Relaxed structures from a DFT study of these cases:
- C on O's site with added H near the interface of amorphous Al2O3 on amorphous InGaZnO4
- C on O's site near the interface of amorphous Al2O3 on amorphous InGaZnO4

They can include metastable forms and reference structures, such as a clean host or a free molecule. Learned potentials proposed many of the starting structures, and made any amorphous part.

A periodic cell (Al52CGa20HIn20O157Zn20, charge +6, net moment 1 μB), relaxed in r2SCAN:
271
Lattice="11 0 0 0 11 0 0 0 25.6374" pbc="T T T"
Ga 8.243 3.704 0.269
O 7.508 9.417 0.321
O 0.252 9.861 0.251
In 2.556 3.861 0.427
O 5.504 7.084 0.426
Zn 6.907 0.22 0.703
Zn 3.549 0.465 0.686
Ga 5.634 5.249 1.025
O 8.884 5.272 1.1
In 10.856 6.072 1.059
In 9.382 9.049 1.059
O 5.865 3.236 1.151
In 3.49 7.426 1.16
O 1.33 7.636 1.213
O 3.776 5.277 1.429
O 9.065 2.626 1.574
Zn 10.948 2.82 1.589
O 0.423 0.919 1.744
O 3.104 2.132 1.719
O 3.268 9.824 1.722
Zn 1.401 9.602 1.841
O 0.949 4.398 2.071
O 5.737 0.265 2.393
O 8.727 10.596 2.432
Ga 5.608 2.104 2.513
O 9.653 7.455 2.533
O 6.362 5.628 2.813
Zn 8.381 5.849 2.922
Ga 10.301 0.297 3.043
O 4.241 7.686 3.152
Zn 8.703 2.903 3.405
Ga 2.774 2.007 3.505
O 0.305 9.67 3.474
In 4.199 9.896 3.572
Ga 1.636 4.85 3.668
O 7.016 2.146 3.763
O 4.513 2.742 3.898
Zn 4.992 4.72 3.888
O 1.034 6.554 4.016
Ga 10.709 7.881 3.977
In 7.321 10.924 4.077
In 6 7.372 4.316
O 10.029 1.527 4.387
O 9.338 4.479 4.354
Zn 2.871 7.138 4.431
O 2.849 0.45 4.489
O 1.588 3.109 4.488
O 3.233 5.185 4.628
O 5.946 9.436 4.572
O 7.926 6.949 4.939
Zn 1.406 10.057 5.024
O 2.926 8.888 5.209
Zn 10.715 3.371 5.338
Ga 5.832 2.466 5.393
O 8.75 10.076 5.421
O 6.197 4.306 5.5
O 10.702 8.124 5.782
O 6.723 0.958 5.921
In 8.188 5.107 5.977
O 5.045 6.89 6.183
In 2.719 3.863 6.325
In 9.729 0.633 6.354
O 4.291 2.331 6.513
Zn 2.955 0.784 6.56
In 8.677 8.309 6.551
O 0.768 4.626 6.662
O 0.748 10.824 6.673
Zn 0.344 6.522 6.78
O 9.785 2.677 6.972
In 3.839 8.321 7.019
Zn 5.582 5.336 7.25
O 9.372 6.387 7.335
O 4.209 10.435 7.438
In 6.414 10.829 7.591
O 1.728 7.767 7.677
O 2.178 2.24 7.83
O 7.017 8.809 7.825
Ga 0.793 9.395 7.85
O 3.928 4.55 7.897
O 7.344 4.562 7.886
O 8.458 0.501 8.08
In 8.075 2.626 8.449
Ga 4.235 2.486 8.477
In 0.346 3.313 8.467
O 6.047 1.823 8.622
O 10.066 9.197 8.562
Zn 8.7 5.574 8.963
O 4.109 8.303 9.162
O 1.892 9.954 9.305
Ga 3.869 10.192 9.33
O 9.527 3.93 9.536
O 5.475 6.049 9.496
O 1.647 4.525 9.642
Ga 3.487 5.022 9.644
O 3.704 1.014 9.739
O 10.885 1.54 9.687
Zn 2.12 7.856 9.702
In 6.282 8.07 9.657
Zn 1.661 0.896 9.807
H 6.066 5.357 9.821
In 9.473 0.062 9.869
O 5.76 10.213 10.045
Ga 9.838 8.093 10.053
O 4.288 3.435 10.216
O 8.258 7.078 10.185
O 0.36 7.191 10.383
Zn 6.268 1.14 10.463
O 8.118 1.594 10.525
O 3.013 6.36 10.907
In 0.917 5.463 11.335
O 9.659 9.51 11.261
Ga 3.715 2.138 11.418
In 9.417 2.897 11.478
O 2.034 1.583 11.654
O 3.375 9.28 11.792
Ga 4.118 7.477 11.912
O 5.887 8.021 11.942
Zn 7.946 6.328 12.049
Zn 5.144 10.144 12
O 5.198 1.257 12.168
O 10.961 3.941 12.258
O 8.156 4.484 12.303
C 5.168 4.265 12.517
O 5.511 5.427 12.473
O 10.115 1.283 12.821
O 4.037 3.774 12.859
Ga 9.857 9.024 13.037
Ga 0.957 1.287 13.08
O 8.345 7.839 13.191
O 0.602 8.249 13.298
Ga 2.291 9.202 13.319
O 3.345 7.271 13.538
O 1.169 5.553 13.608
O 6.335 10.31 13.576
Ga 6.686 8.492 13.734
Ga 6.126 1.18 13.82
Zn 3.142 5.314 13.757
O 7.576 2.292 13.934
O 1.515 10.775 13.943
Al 8.02 4.035 13.994
Al 0.242 4.05 14.055
O 1.233 2.632 14.256
O 9.553 9.988 14.533
Al 0.745 7.001 14.582
O 9.605 3.902 14.734
In 9.306 1.105 14.8
O 7.416 5.501 14.876
O 3.12 9.234 15.042
O 5.782 7.69 15.203
O 4.12 5.753 15.436
O 10.199 7.203 15.36
Al 3.669 7.57 15.444
O 5.307 1.431 15.474
Al 1.989 10.43 15.736
Al 5.838 5.75 15.792
O 1.981 6.82 15.778
O 3.066 3.514 15.872
Al 8.648 6.49 15.925
Al 9.876 8.958 15.955
Al 1.441 2.542 16.077
O 0.695 4.33 16.066
O 7.895 0.337 16.243
O 2.279 1.03 16.314
O 10.589 1.933 16.326
Al 2.409 5.122 16.299
O 8.247 8.241 16.301
Al 4.555 2.809 16.443
O 0.487 9.604 16.385
Al 6.144 0.334 16.607
Al 9.925 3.656 16.633
O 5.82 4.077 16.58
Al 6.577 8.261 16.924
O 5.509 9.749 16.852
O 8.22 2.893 17.038
O 8.984 5.2 17.068
O 6.7 6.381 17.273
O 3.97 7.642 17.356
Al 7.349 4.352 17.493
O 2.726 10.127 17.628
Al 8.139 1.318 17.737
O 4.234 1.968 17.944
Al 4.184 9.279 17.938
O 2.55 5.242 18.023
O 1.535 2.608 18.079
Al 0.993 9.543 18.137
Al 2.617 1.041 18.19
O 6.489 0.93 18.257
O 10.314 3.508 18.488
Al 2.835 6.889 18.559
O 10.241 9.079 18.631
Al 10.94 1.818 18.745
O 1.431 7.918 18.653
O 6.744 8.444 18.7
O 0.911 0.222 18.829
O 9.385 0.835 18.818
Al 1.167 4.306 18.76
O 0.117 5.726 18.927
Al 7.216 6.735 19.123
O 7.499 4.686 19.223
Al 9.456 5.029 19.251
O 8.943 6.805 19.326
Al 10.698 7.414 19.325
Al 5.127 1.499 19.466
O 4.54 9.343 19.661
Al 9.461 10.266 19.678
O 3.397 0.785 19.903
Al 6.311 9.66 19.994
O 3.534 6.689 20.169
O 5.992 2.785 20.448
O 1.868 4.202 20.43
O 6.026 6.304 20.363
O 0.447 1.902 20.494
O 7.98 9.998 20.477
O 5.821 0.329 20.701
Al 0.919 0.175 20.75
Al 6.191 4.552 20.761
O 1.924 9.689 20.792
O 9.756 4.679 20.966
Al 3.626 10.259 20.96
O 0.062 7.43 21.062
O 10.365 10.417 21.14
Al 2.931 5.396 21.186
Al 4.939 7.423 21.262
Al 1.284 2.957 21.55
O 6.221 8.699 21.57
O 4.391 4.5 21.684
Al 6.66 1.616 21.754
Al 1.607 8.136 21.802
Al 0.031 5.748 21.866
O 3.546 8.431 22.055
O 8.285 2.317 22.245
O 1.811 6.268 22.234
Al 7.652 9.585 22.174
O 7.177 4.802 22.293
Al 8.866 4.16 22.416
O 2.668 2.409 22.545
O 1.014 0.413 22.556
O 0.403 3.951 22.66
O 3.921 10.953 22.687
Al 4.161 3.248 22.89
Al 10.605 10.211 22.91
O 7.056 0.079 23.014
O 5.599 2.236 23.11
O 9.738 5.882 23.133
O 5.071 6.683 23.072
O 9.08 9.041 23.051
Al 2.494 0.79 23.306
O 0.763 8.831 23.313
Al 6.514 5.787 23.612
Al 4.085 8.057 23.686
Al 5.382 10.916 23.717
Al 9.233 7.411 23.781
Al 8.679 1.654 23.86
O 10.006 0.505 24.217
O 9.303 3.486 24.238
O 7.512 7.162 24.189
Al 0.078 3.883 24.342
O 5.329 9.201 24.292
O 4.079 3.462 24.658
O 2.803 7.995 24.848
O 2.168 0.454 24.972
Al 5.719 2.631 24.997
O 6.586 4.614 25.004
Al 1.012 8.346 25.034
O 7.481 1.937 25.176
O 0.978 5.123 25.183
O 10.227 7.619 25.25
Al 6.503 8.229 25.2
O 5.191 0.81 25.271
O 0.652 2.54 25.346
Al 0.456 0.692 25.488

A periodic cell (Al52CGa20HIn20O157Zn20, charge +7), relaxed in r2SCAN:
271
Lattice="11 0 0 0 11 0 0 0 25.6374" pbc="T T T"
Ga 8.251 3.676 0.254
O 7.504 9.404 0.334
O 0.246 9.852 0.259
In 2.567 3.857 0.418
O 5.496 7.08 0.428
Zn 6.903 0.208 0.686
Zn 3.546 0.432 0.664
Ga 5.644 5.246 1.005
In 10.86 6.056 1.033
O 5.873 3.235 1.135
O 8.897 5.246 1.075
In 9.38 9.036 1.058
In 3.49 7.42 1.173
O 1.327 7.621 1.227
O 3.789 5.261 1.468
O 9.074 2.609 1.574
Zn 10.954 2.816 1.579
O 0.438 0.914 1.75
O 3.119 2.112 1.694
O 3.275 9.793 1.713
Zn 1.405 9.598 1.837
O 0.96 4.394 2.067
O 5.73 0.242 2.4
O 8.725 10.579 2.447
Ga 5.573 2.083 2.467
O 9.638 7.422 2.531
O 6.376 5.644 2.805
Zn 8.372 5.829 2.873
Ga 10.301 0.296 3.033
O 4.243 7.681 3.184
Zn 8.7 2.9 3.397
Ga 2.754 1.999 3.473
O 0.282 9.646 3.451
In 4.197 9.897 3.565
O 6.998 2.15 3.716
Ga 1.658 4.859 3.651
O 4.497 2.76 3.844
Zn 4.975 4.727 3.817
Ga 10.706 7.85 3.956
O 1.051 6.546 4.058
In 7.32 10.921 4.07
In 5.993 7.378 4.349
O 2.794 0.424 4.429
O 10.026 1.521 4.386
O 9.345 4.476 4.354
O 1.586 3.118 4.486
Zn 2.889 7.139 4.484
O 3.246 5.179 4.646
O 5.923 9.457 4.632
O 7.91 6.977 4.988
Zn 1.347 9.959 5.023
O 2.942 8.905 5.242
Ga 5.853 2.484 5.311
Zn 10.73 3.372 5.322
O 6.186 4.322 5.488
O 8.724 10.094 5.47
O 10.731 8.154 5.761
O 6.793 1.029 5.913
In 8.201 5.121 5.967
O 4.992 6.869 6.215
In 2.741 3.846 6.298
In 9.742 0.653 6.356
O 4.265 2.268 6.361
Zn 2.847 0.737 6.453
In 8.701 8.317 6.564
O 0.843 4.662 6.734
O 0.777 10.829 6.664
Zn 0.381 6.564 6.781
O 9.826 2.702 6.966
In 3.881 8.39 7.039
Zn 5.589 5.302 7.226
O 9.411 6.405 7.325
O 4.232 10.546 7.47
In 6.467 10.848 7.531
O 1.758 7.817 7.711
O 2.179 2.196 7.761
O 7.023 8.841 7.848
O 7.373 4.58 7.881
Ga 0.829 9.438 7.885
O 4.052 4.277 8.031
O 8.476 0.528 8.096
Ga 4.241 2.331 8.255
In 8.108 2.651 8.436
In 0.379 3.344 8.475
O 6.045 1.863 8.607
O 10.107 9.232 8.587
Zn 8.733 5.604 8.954
O 4.138 8.379 9.155
O 1.961 10.044 9.32
Ga 3.904 10.284 9.346
O 5.444 6.078 9.386
O 9.565 3.967 9.534
O 10.879 1.569 9.649
Ga 3.563 5.091 9.621
H 6.052 5.398 9.709
Zn 2.163 7.925 9.741
In 6.277 8.113 9.675
Zn 1.654 0.961 9.774
O 3.74 1.24 9.774
O 1.818 4.379 9.76
In 9.479 0.091 9.902
Ga 9.871 8.101 10.062
O 5.714 10.275 10.103
O 8.265 7.108 10.169
O 0.389 7.163 10.341
Zn 6.26 1.177 10.463
O 8.107 1.641 10.508
O 4.587 3.767 10.783
O 3.034 6.415 10.861
O 9.697 9.519 11.269
In 0.983 5.47 11.356
In 9.373 2.951 11.493
Ga 3.66 2.05 11.566
O 1.989 1.47 11.662
O 3.397 9.24 11.826
O 5.926 7.977 11.944
C 4.648 4.317 11.992
Zn 7.93 6.358 12.035
Ga 4.157 7.425 11.979
Zn 5.149 10.116 12.05
O 5.208 1.258 12.2
O 10.916 3.999 12.251
O 8.051 4.505 12.294
O 5.258 5.346 12.273
O 10.067 1.294 12.802
O 3.888 3.672 12.843
Ga 0.896 1.248 13.1
Ga 9.877 9.023 13.051
O 8.365 7.848 13.188
O 0.612 8.218 13.281
Ga 2.287 9.184 13.33
O 1.216 5.524 13.614
O 3.352 7.2 13.57
O 6.352 10.303 13.587
Ga 6.724 8.491 13.778
Ga 6.133 1.169 13.858
O 7.558 2.308 13.927
Zn 3.201 5.21 13.893
Al 0.23 4.053 14.05
Al 7.989 4.056 13.997
O 1.494 10.751 13.951
O 1.213 2.623 14.231
O 9.563 9.993 14.54
Al 0.755 6.976 14.577
O 9.585 3.915 14.714
In 9.277 1.111 14.803
O 7.403 5.524 14.87
O 3.118 9.221 15.039
O 5.786 7.696 15.214
O 10.203 7.199 15.348
O 5.285 1.431 15.483
O 4.127 5.764 15.518
Al 3.659 7.561 15.47
Al 1.993 10.422 15.749
O 3.052 3.533 15.843
Al 5.846 5.757 15.817
O 1.967 6.815 15.797
Al 8.651 6.491 15.923
Al 9.885 8.953 15.962
Al 1.424 2.535 16.063
O 0.678 4.324 16.055
O 7.864 0.342 16.235
O 2.279 1.033 16.3
O 10.579 1.935 16.3
Al 2.373 5.125 16.335
O 8.246 8.244 16.289
Al 4.543 2.825 16.445
O 0.493 9.595 16.39
Al 6.117 0.339 16.626
Al 9.915 3.654 16.63
O 5.828 4.073 16.58
Al 6.582 8.269 16.937
O 5.5 9.749 16.861
O 8.219 2.885 17.034
O 8.975 5.195 17.06
O 6.702 6.389 17.288
O 3.959 7.646 17.373
Al 7.351 4.341 17.503
O 2.724 10.131 17.622
Al 8.128 1.313 17.738
O 4.223 1.978 17.942
O 2.541 5.233 18.047
Al 4.177 9.279 17.952
O 1.524 2.606 18.067
Al 0.99 9.537 18.143
Al 2.609 1.044 18.187
O 6.48 0.934 18.267
O 10.304 3.501 18.487
Al 2.832 6.885 18.576
O 10.235 9.072 18.626
O 1.428 7.915 18.662
O 6.753 8.453 18.708
O 0.908 0.22 18.825
O 9.382 0.824 18.807
Al 10.932 1.813 18.751
Al 1.157 4.296 18.781
O 0.11 5.719 18.927
Al 7.216 6.741 19.131
O 7.5 4.679 19.229
Al 9.451 5.024 19.261
O 8.942 6.801 19.33
Al 10.696 7.408 19.33
Al 5.115 1.503 19.472
O 4.539 9.341 19.67
Al 9.457 10.258 19.675
O 3.393 0.784 19.898
Al 6.309 9.664 20.003
O 3.533 6.687 20.182
O 5.985 2.787 20.448
O 1.869 4.194 20.441
O 6.026 6.306 20.367
O 0.446 1.899 20.491
O 7.977 10.008 20.484
Al 0.918 0.17 20.747
O 5.812 0.331 20.708
Al 6.19 4.553 20.762
O 1.924 9.687 20.791
O 9.759 4.673 20.971
Al 3.624 10.258 20.963
O 0.063 7.423 21.067
O 10.366 10.408 21.134
Al 2.93 5.391 21.196
Al 4.939 7.424 21.269
Al 1.285 2.945 21.555
O 6.221 8.702 21.578
Al 6.659 1.618 21.747
O 4.393 4.499 21.688
Al 1.609 8.13 21.803
Al 0.032 5.741 21.873
O 3.543 8.429 22.063
O 8.284 2.31 22.236
O 1.81 6.263 22.243
Al 7.657 9.583 22.178
O 7.18 4.796 22.291
Al 8.867 4.148 22.416
O 1.009 0.415 22.551
O 2.67 2.402 22.55
O 0.403 3.941 22.66
O 3.921 10.95 22.687
Al 4.162 3.244 22.887
Al 10.606 10.203 22.905
O 7.068 0.079 23.024
O 5.599 2.228 23.11
O 9.739 5.871 23.142
O 5.072 6.684 23.077
O 9.083 9.033 23.05
Al 2.49 0.781 23.303
O 0.767 8.83 23.315
Al 6.518 5.785 23.604
Al 4.081 8.053 23.692
Al 5.385 10.914 23.711
Al 8.668 1.626 23.845
Al 9.233 7.403 23.779
O 10.004 0.49 24.216
O 9.306 3.466 24.232
O 7.512 7.159 24.193
Al 0.08 3.865 24.338
O 5.325 9.202 24.297
O 4.086 3.467 24.655
O 2.801 7.984 24.859
O 2.161 0.431 24.966
Al 5.723 2.629 24.986
O 6.591 4.612 24.996
Al 1.013 8.342 25.032
O 7.483 1.925 25.173
O 0.991 5.104 25.174
O 10.23 7.612 25.249
Al 6.499 8.223 25.198
O 5.193 0.806 25.272
O 0.656 2.526 25.346
Al 0.452 0.681 25.482

A periodic cell (Al52CGa20HIn20O157Zn20, charge +5), relaxed in r2SCAN:
271
Lattice="11 0 0 0 11 0 0 0 25.6374" pbc="T T T"
O 0.245 9.857 0.24
Ga 8.233 3.702 0.27
O 7.503 9.416 0.313
In 2.541 3.857 0.426
O 5.501 7.083 0.424
Zn 6.888 0.216 0.693
Zn 3.534 0.476 0.686
Ga 5.623 5.248 1.029
O 8.875 5.271 1.1
In 10.851 6.068 1.06
In 9.377 9.046 1.055
O 5.852 3.233 1.15
In 3.485 7.431 1.154
O 1.323 7.638 1.194
O 3.763 5.282 1.411
O 9.053 2.627 1.575
Zn 10.939 2.809 1.588
O 0.407 0.908 1.733
O 3.08 2.133 1.722
O 3.269 9.824 1.715
Zn 1.401 9.604 1.83
O 0.944 4.386 2.065
O 5.746 0.266 2.386
O 8.739 10.579 2.438
Ga 5.639 2.103 2.524
O 9.657 7.448 2.523
O 6.36 5.615 2.813
Zn 8.383 5.839 2.933
Ga 10.313 0.278 3.056
O 4.256 7.683 3.139
Zn 8.73 2.89 3.422
Ga 2.788 2.001 3.515
O 0.325 9.66 3.474
In 4.202 9.891 3.571
Ga 1.649 4.836 3.661
O 7.038 2.135 3.772
O 4.531 2.728 3.902
Zn 5.018 4.705 3.921
O 1.063 6.552 3.951
Ga 10.725 7.863 3.962
In 7.341 10.913 4.087
In 6.009 7.365 4.323
O 10.046 1.519 4.388
O 9.355 4.476 4.358
Zn 2.888 7.124 4.418
O 2.856 0.437 4.487
O 1.6 3.106 4.487
O 3.247 5.175 4.624
O 5.959 9.428 4.552
O 7.94 6.939 4.934
Zn 1.411 10.022 5.049
O 2.942 8.868 5.197
Ga 5.851 2.451 5.416
Zn 10.741 3.384 5.359
O 8.784 10.073 5.418
O 6.226 4.291 5.509
O 10.719 8.095 5.76
O 6.748 0.941 5.928
In 8.216 5.109 5.992
O 5.055 6.871 6.183
In 2.737 3.869 6.343
In 9.757 0.629 6.369
O 4.319 2.33 6.529
Zn 2.971 0.794 6.569
In 8.71 8.31 6.56
O 0.786 4.648 6.661
O 0.769 10.811 6.686
Zn 0.366 6.539 6.824
O 9.809 2.675 6.972
In 3.848 8.311 7.018
Zn 5.606 5.326 7.274
O 9.389 6.392 7.354
O 4.228 10.426 7.402
In 6.443 10.83 7.617
O 1.742 7.793 7.698
O 2.172 2.266 7.775
O 7.036 8.806 7.809
O 3.954 4.54 7.919
O 7.371 4.563 7.891
Ga 0.826 9.428 7.917
O 8.5 0.498 8.097
Ga 4.26 2.482 8.515
In 8.105 2.624 8.462
In 0.378 3.296 8.483
O 6.084 1.834 8.616
O 10.084 9.196 8.569
Zn 8.717 5.565 8.991
O 4.139 8.318 9.14
Ga 3.895 10.214 9.299
O 1.918 9.964 9.364
O 9.559 3.914 9.533
O 5.487 6.051 9.52
O 3.735 1.024 9.694
O 10.977 1.508 9.696
O 1.683 4.509 9.655
Ga 3.524 5.027 9.672
In 6.294 8.08 9.653
Zn 2.155 7.886 9.753
In 9.522 0.08 9.904
Zn 1.77 0.956 9.923
H 6.053 5.36 9.89
O 5.788 10.221 10.026
Ga 9.837 8.082 10.054
O 4.349 3.459 10.245
O 8.249 7.081 10.18
O 0.364 7.18 10.368
Zn 6.268 1.155 10.462
O 8.137 1.597 10.521
O 3.018 6.375 10.904
In 0.924 5.458 11.334
O 9.654 9.497 11.26
In 9.401 2.908 11.513
O 2.181 1.692 11.731
Ga 3.836 2.389 11.656
O 3.399 9.227 11.792
O 5.911 8.023 11.935
Ga 4.169 7.403 11.955
Zn 5.125 10.149 11.987
Zn 7.815 6.34 12.064
O 5.237 1.251 12.165
O 10.982 3.923 12.246
O 8.197 4.512 12.258
O 5.56 5.486 12.589
O 10.165 1.243 12.758
Ga 9.852 9.006 13.032
Ga 0.997 1.306 13.058
O 4.284 3.753 13.052
C 5.55 4.324 13.05
O 8.336 7.835 13.203
O 0.605 8.241 13.277
Ga 2.303 9.182 13.301
O 3.322 7.243 13.55
O 1.183 5.525 13.613
O 6.302 10.292 13.582
Zn 3.19 5.244 13.698
Ga 6.681 8.491 13.745
Ga 6.15 1.168 13.814
O 7.656 2.191 13.875
Al 7.8 4.014 13.914
O 1.533 10.772 13.908
Al 0.168 4.056 14.054
O 1.153 2.628 14.275
O 9.547 9.983 14.522
Al 0.758 6.99 14.554
O 9.497 3.909 14.694
In 9.328 1.105 14.761
O 7.405 5.532 14.89
O 3.106 9.226 15.039
O 5.758 7.685 15.205
O 10.207 7.205 15.327
Al 3.64 7.556 15.441
O 5.312 1.428 15.461
O 4.084 5.749 15.453
Al 1.971 10.43 15.708
Al 5.812 5.752 15.779
O 1.95 6.833 15.791
O 3.024 3.505 15.871
Al 8.666 6.467 15.86
Al 9.862 8.947 15.939
Al 1.399 2.548 16.077
O 0.641 4.336 16.053
O 7.892 0.335 16.235
O 2.236 1.028 16.3
O 10.546 1.936 16.338
Al 2.386 5.127 16.271
O 8.238 8.209 16.288
Al 4.534 2.808 16.408
O 0.47 9.607 16.371
Al 6.142 0.325 16.592
Al 9.866 3.663 16.597
O 5.794 4.075 16.565
O 5.502 9.743 16.846
Al 6.566 8.243 16.915
O 8.181 2.911 17.047
O 8.959 5.221 17.071
O 6.634 6.37 17.3
O 3.942 7.648 17.354
Al 7.313 4.379 17.481
O 2.712 10.136 17.622
Al 8.126 1.325 17.716
O 4.217 1.963 17.917
Al 4.168 9.282 17.923
O 2.513 5.245 18.002
O 1.511 2.608 18.07
Al 0.974 9.549 18.118
O 6.477 0.92 18.25
Al 2.597 1.044 18.168
O 10.293 3.519 18.473
Al 2.804 6.89 18.539
O 10.217 9.086 18.62
Al 10.915 1.826 18.725
Al 1.133 4.311 18.737
O 1.407 7.93 18.655
O 6.738 8.451 18.694
O 0.888 0.223 18.82
O 9.361 0.846 18.817
O 0.095 5.739 18.93
Al 7.192 6.738 19.114
O 7.476 4.69 19.222
Al 9.433 5.035 19.232
O 8.919 6.811 19.335
Al 10.672 7.425 19.32
Al 5.114 1.503 19.441
O 4.525 9.349 19.649
Al 9.442 10.276 19.666
O 3.379 0.8 19.887
Al 6.296 9.667 19.978
O 3.513 6.691 20.151
O 5.974 2.786 20.438
O 1.844 4.203 20.413
O 6.008 6.309 20.363
O 0.424 1.904 20.482
O 7.962 10.014 20.473
Al 0.901 0.179 20.736
O 5.79 0.332 20.694
Al 6.183 4.555 20.745
O 1.919 9.702 20.792
Al 3.62 10.282 20.939
O 9.737 4.681 20.952
O 0.043 7.442 21.058
O 10.351 10.413 21.129
Al 2.911 5.394 21.164
Al 4.918 7.427 21.248
Al 1.265 2.959 21.534
O 6.202 8.704 21.559
Al 6.639 1.619 21.743
O 4.37 4.502 21.674
Al 0.011 5.752 21.845
Al 1.596 8.14 21.79
O 3.53 8.422 22.049
O 8.268 2.316 22.238
O 1.791 6.265 22.216
Al 7.634 9.588 22.164
O 7.162 4.8 22.286
Al 8.853 4.16 22.404
O 0.993 0.419 22.548
O 2.649 2.411 22.534
O 0.381 3.946 22.649
O 3.904 10.954 22.68
Al 4.143 3.251 22.881
Al 10.59 10.211 22.899
O 7.036 0.08 23.006
O 9.062 9.041 23.041
O 5.583 2.241 23.102
O 9.724 5.883 23.121
O 5.061 6.682 23.068
Al 2.475 0.791 23.296
O 0.751 8.832 23.305
Al 6.502 5.784 23.606
Al 4.076 8.054 23.677
Al 5.364 10.915 23.709
Al 9.222 7.411 23.771
Al 8.663 1.656 23.854
O 9.988 0.502 24.21
O 9.287 3.486 24.232
O 7.502 7.159 24.183
Al 0.064 3.881 24.333
O 5.319 9.2 24.286
O 4.061 3.458 24.651
O 2.795 7.995 24.838
O 2.157 0.457 24.964
Al 5.705 2.633 24.992
O 6.571 4.611 25.001
Al 1.002 8.343 25.024
O 7.467 1.936 25.171
O 0.964 5.119 25.175
O 10.216 7.616 25.24
Al 6.495 8.228 25.194
O 5.175 0.811 25.262
O 0.634 2.536 25.338
Al 0.442 0.688 25.48
